Compound, System, Theory, Remark, Result
"hydroxylated monoclinic HfO2(-111), with 2.3 terminal OH and 2.3 bridging OH per nm²", "O atom (in C3H8AlO2; bonded to H and Al) of the adsorbed product of the step O-AlMe(OiPr)* + H2O → O-Al(OH)(OiPr)* + CH4 (earlier: AlMe2(OiPr) monomer binds at O-H and loses Me as CH4), coverage 0.76 per nm²", r2SCAN ΔSCF on r2SCAN+rVV10 geometries, "its lab check passed, but had no case like this; the product may have lower forms", "core-level O 1s binding energy (from the vacuum level of the adsorbate-free surface, calibrated to one measured line) 536.96 eV; core-level O 1s binding-energy shift (relative to the substrate's own line) 1.76 eV; initial-state part of the O 1s shift (relative to the substrate's own line) -0.40 eV; final-state (screening) part of the O 1s shift (relative to the substrate's own line) 2.16 eV"
hydroxylated (0001) surface of α-Al2O3 with a bridging OH density of 15.3 nm⁻², "O atom (in C5O5W; bonded to C; 2.8 Å above the adsorbate-free surface's top heavy atom; one of 4 alike) of the adsorbed product of the step W(CO)6 → W(CO)5* + CO, θ = 0.73 nm⁻²", PBEsol ΔSCF on r2SCAN+rVV10 geometries, "its lab check passed, but had no case like this; the product may have lower forms", "core-level O 1s binding energy (from the vacuum level of the adsorbate-free surface, calibrated to one measured line) 537.59 eV; core-level O 1s binding-energy shift (relative to the substrate's own line) 3.25 eV"
hydroxyl-covered anatase TiO2(001) with a terminal OH density of 4.7 × 10¹⁴ cm⁻², "surface O atom (bonded to H and 2 Ti; 0.9 Å below the adsorbate-free surface's top heavy atom) beside reacted MeSO3H (split into CH3O3S (on Ti) and H (on O)), θ = 0.78 nm⁻²", PBEsol ΔSCF on r2SCAN+rVV10 geometries, "its lab check passed, but had no case like this; the real surface's full reconstruction is left out; other products may be lower", "core-level O 1s binding energy (from the vacuum level of the adsorbate-free surface, calibrated to one measured line) 536.90 eV; core-level O 1s binding-energy shift (relative to the substrate's own line) 1.21 eV"
OH-terminated amorphous InGaZnO4 (6.9 OH nm⁻²), "O atom (in C4H13N2OTi; bonded to H and Ti; donating an H bond to O) of the adsorbed product of the step O-Ti(NMe2)3* + H2O → O-Ti(NMe2)2(OH)* + HNMe2 (earlier: Ti(NMe2)4 binds at O-H and loses NMe2 as HNMe2), θ = 0.86 nm⁻²", PBEsol ΔSCF on r2SCAN+rVV10 geometries, "its lab check passed, but had no case like this; one small patch, and a learned potential made the glass; the surface is metastable, as it has a lower form; the product may have lower forms", "core-level O 1s binding energy (from the vacuum level of the adsorbate-free surface, calibrated to one measured line) 535.43 eV; core-level O 1s binding-energy shift (relative to the substrate's own line) 0.79 eV"
"hydroxylated α-cristobalite SiO2(101) (single silanols, 4.9 OH/nm²)", "surface O atom (bonded to Si, and to Ga of the adsorbate; 0.3 Å below the adsorbate-free surface's top heavy atom) beside the adsorbed product of the step O-GaEt2* → O-Ga(CH2CH2)* + C2H6 (earlier: GaEt3 binds at O-H and loses Et as C2H6), θ = 0.61 nm⁻²", HSE06 ΔSCF on r2SCAN+rVV10 geometries, "its lab check passed, but had no case like this; the product may have lower forms", "core-level O 1s binding energy (from the vacuum level of the adsorbate-free surface, calibrated to one measured line) 536.79 eV; core-level O 1s binding-energy shift (relative to the substrate's own line) -1.16 eV"
"hydroxylated w-ZnO(10-10), 3.0 OH_t + 3.0 OH_b + 3.0 H2O per nm²", "surface O atom (bonded to H and Zn, and to Zr of the adsorbate; donating an H bond to O; level with the adsorbate-free surface's top heavy atom) beside the adsorbed product of the step O-H* + Zr(NMe2)4 → O-Zr(NMe2)3* + HNMe2, θ = 0.75 nm⁻²", PBEsol ΔSCF on r2SCAN+rVV10 geometries, "its lab check passed, but had no case like this; the product may have lower forms", "core-level O 1s binding energy (from the vacuum level of the adsorbate-free surface, calibrated to one measured line) 535.47 eV; core-level O 1s binding-energy shift (relative to the substrate's own line) 0.43 eV"
pristine monoclinic ZrO2(001), "O atom (in ClMoO2; bonded to Mo, and to Zr of the surface; O-Mo 1.78 Å, O-surface Zr 2.14 Å) of reacted MoO2Cl2 (split into ClMoO2 (on O and Zr) and Cl (on Zr)), θ = 0.93 nm⁻²", HSE06 ΔSCF on r2SCAN+rVV10 geometries, "its lab check passed, but had no case like this; the surface is metastable, as it has a lower form; other products may be lower", "core-level O 1s binding energy (from the vacuum level of the adsorbate-free surface, calibrated to one measured line) 536.79 eV; core-level O 1s binding-energy shift (relative to the substrate's own line) 1.11 eV"
"Ge(100)-2×1 surface saturated with H–Ge–Ge–OH dimers, all oriented the same way within a row", "surface O atom (bonded to Ge, and to Al of the adsorbate; level with the adsorbate-free surface's top heavy atom) beside the adsorbed product of the step O-H* + AlMe3 → O-AlMe2* + CH4, θ = 0.78 nm⁻²", r2SCAN ΔSCF on r2SCAN+rVV10 geometries, "its lab check passed, but had no case like this; the product may have lower forms", "core-level O 1s binding energy (from the vacuum level of the adsorbate-free surface, calibrated to one measured line) 534.31 eV"
"hydroxylated β-Ga2O3(010), with 5.8 terminal OH and 5.8 bridging OH per nm²", "O atom (in C4H10AlO; bonded to C and Al, and to Ga of the surface; accepting an H bond from O) of the adsorbed product of the step O-H* + AlMe2(OiPr) → O-AlMe(OiPr)* + CH4, coverage 0.73 per nm²", HSE06 ΔSCF on r2SCAN+rVV10 geometries, "its lab check passed, but had no case like this; the product may have lower forms", "core-level O 1s binding energy (from the vacuum level of the adsorbate-free surface, calibrated to one measured line) 536.55 eV; core-level O 1s binding-energy shift (relative to the substrate's own line) 0.80 eV"
clean Cu2O(111) surface, "O atom (bonded to C, and to Cu of the surface; accepting an H bond from O) of intact adsorbed acetylacetone (enol), θ = 0.81 nm⁻²", HSE06 ΔSCF on r2SCAN+rVV10 geometries, "its lab check passed, but had no case like this; another termination may be more stable; the surface is metastable, as it has a lower form; includes a rearrangement of the slab; less sure, as electrons probably drifted into a level that the hole pulls down", "core-level O 1s binding energy (from the vacuum level of the adsorbate-free surface, calibrated to one measured line) 537.49 eV; core-level O 1s binding-energy shift (relative to the substrate's own line) 1.82 eV"
OH-terminated AlN(0001) with H2O replacing OH on one in four of the top Al atoms, "surface O atom (bonded to Al, and to Si of the adsorbate; 0.1 Å above the adsorbate-free surface's top heavy atom) beside intact adsorbed SiCl4, θ = 1.00 nm⁻²", HSE06 ΔSCF on r2SCAN+rVV10 geometries, "its lab check passed, but had no case like this; the slab has an unscreened polarization field; the surface is metastable, as it has a lower form; partly dissociated, with a bond stretched by over 18%; the slab's own field lowers the top's lines by roughly 0.55 eV against the substrate's; a bond of the surface opens", "core-level O 1s binding energy (from the vacuum level of the adsorbate-free surface, calibrated to one measured line) 535.88 eV"
Ir(111)-(2×2) with 0.25 ML of O in fcc sites, "surface O atom (bonded to Ir, and to Ti of the adsorbate; 0.7 Å above the adsorbate-free surface's top heavy atom) beside intact adsorbed TiF4, θ = 0.98 nm⁻²", r2SCAN ΔSCF on r2SCAN+rVV10 geometries, "its lab check passed, but had no case like this; partly dissociated, with a bond stretched by over 18%; a bond of the surface opens", "core-level O 1s binding energy (from the Fermi level, calibrated to one measured line) 529.12 eV"